Simulation summary

Q: What does DFT (PBE) give for SnCdTeSe [Cm]?
A: The ΔEf is -0.4 eV/atom.

Task: estimate the PET-OMat-S (machine-learned potential) result for HfMoCN [R3m].
Answer: ΔEf -0.8 eV/atom

Q: What does DFT (PBEsol) give for Ge₂As₂Te₅ [P3̄m1] (P3̄m1 ordered phase, 43% dissimilar pairs) (remark: doubtful: it includes the strain energy of another functional's geometry)?
A: The ΔEf is 0.0 eV/atom.

Task: estimate the DFT (PBE) result for Hf4TiSnSi2O16 [P-4m2] (remark: doubtful: it includes the strain energy of another functional's geometry).
Answer: ΔEf -2.9 eV/atom

Q: What does rev-vdW-DF2 give for Ge2Sc2Te5 [P-3m1]?
A: The ΔEf is -0.7 eV/atom.

Q: What does WC give for the scandium indium gallium nitride Sc₃InGa₂N₆ [P3m1] (remark: doubtful: it includes the strain energy of another functional's geometry)?
A: The ΔEf is -1.3 eV/atom.

Task: estimate the MACE-MPA-0+D3(BJ) (machine-learned potential) result for Zr3GeO8 [I-42m].
Answer: ΔEf -3.2 eV/atom

Task: estimate the optB86b-vdW result for ordered Hf₀.₅Zr₀.₅O₂ [Cmmm] (remark: doubtful: it includes the strain energy of another functional's geometry).
Answer: ΔEf -3.7 eV/atom

Q: What does AM05 give for Mg₃Cd₄S₂Se₅ [R3m]?
A: The ΔEf is -0.9 eV/atom.

Task: estimate the PET-OMAD-S (machine-learned potential) result for the molybdenum palladium germanide MoPdGe [P6̄2m].
Answer: ΔEf -0.2 eV/atom

Task: estimate the MACE-MPA-0 (machine-learned potential) result for the Ag-Cu-Sn compound Ag₃Cu₃Sn₂ [Pmm2].
Answer: ΔEf 0.1 eV/atom

Task: estimate the PET-MAD-S 1.6 (machine-learned potential) result for Pt2CuAu [Fm-3m].
Answer: ΔEf 0.1 eV/atom

Q: What does MACE-MPA-0 (machine-learned potential) give for Ru2CoNi [R-3m]?
A: The ΔEf is 0.2 eV/atom.

Task: estimate the DFT (PBEsol) result for the scandium yttrium nitride Sc₃Y₂N₅ [C2/m].
Answer: ΔEf -2.0 eV/atom

Q: What does PET-MAD-S 1.6+D3(BJ) (machine-learned potential) give for the hafnium zirconium sulfide HfZr₂S₆ [P3̄m1]?
A: The ΔEf is -1.9 eV/atom.

Q: What does DFT (PBE) give for ordered CoGe₀.₄Si₀.₆ [P4/mmm] (remark: doubtful: it includes the strain energy of another functional's geometry)?
A: The ΔEf is -0.3 eV/atom.

Q: What does SevenNet-0 (machine-learned potential) give for the Zr-Nb-Mn compound ZrNbMn [Imma] (remark: doubtful: it relaxed to a cell whose proportions differ from the given one's by over 8%)?
A: The ΔEf is 0.0 eV/atom.

Q: What does DFT (PBE) give for the Pt-Ga-Al compound Pt₂GaAl₂ [P3m1]?
A: The ΔEf is -0.9 eV/atom.

Q: What does optB88-vdW give for In₄Al₂As₅Sb [P1] (remark: doubtful: it includes the strain energy of another functional's geometry)?
A: The ΔEf is -0.3 eV/atom.

Task: estimate the PW91 result for the sodium copper iodide Na₃CuI₄ [P4̄3m].
Answer: ΔEf -1.2 eV/atom

Task: estimate the DFT-LDA result for MgSiAs2 [Pna21].
Answer: ΔEf -0.3 eV/atom

Task: estimate the PET-OMAD-S (machine-learned potential) result for B₆N₅P [Amm2] (remark: doubtful: it includes the strain energy of another functional's geometry).
Answer: ΔEf -0.8 eV/atom

Task: estimate the DFT (PBEsol) result for the magnesium scandium lutetium germanide MgScLuGe₂ [Cmmm].
Answer: ΔEf -0.8 eV/atom

Task: estimate the rVV10 result for TiPtSe4 [P2/m].
Answer: ΔEf -0.6 eV/atom

Q: What does DFT-LDA give for the tin molybdenum telluride SnMoTe₄ [P2/m] (remark: doubtful: it includes the strain energy of another functional's geometry)?
A: The ΔEf is -0.1 eV/atom.

Task: estimate the WC result for the yttrium indium gallium nitride YInGa₂N₄ [R3m] (remark: doubtful: it includes the strain energy of another functional's geometry).
Answer: ΔEf -0.6 eV/atom

Task: estimate the DFT (PBE) result for the Nb-Ni-Al compound Nb₃Ni₂Al₇ [Fmmm] (remark: doubtful: it includes the strain energy of another functional's geometry).
Answer: ΔEf -0.2 eV/atom

Q: What does TPSS give for ordered Ta₀.₈Nb₀.₂C [I4/mmm] (remark: doubtful: it includes the strain energy of another functional's geometry)?
A: The ΔEf is -0.7 eV/atom.

Q: What does MACE-MPA-0 (machine-learned potential) give for the yttrium lutetium oxide YLuO₃ [P3m1] (P3m1 ordered phase, 33% dissimilar pairs)?
A: The ΔEf is -3.7 eV/atom.

Task: estimate the DFT (PBE) result for GaIn2BBi4 [P3m1].
Answer: ΔEf 0.4 eV/atom

Task: estimate the DFT (PBEsol) result for Pb3S2Se [P-3m1].
Answer: ΔEf -0.5 eV/atom

Q: What does PET-MAD-S 1.6 (machine-learned potential) give for Ga2B2N3P [Cm]?
A: The ΔEf is -0.5 eV/atom.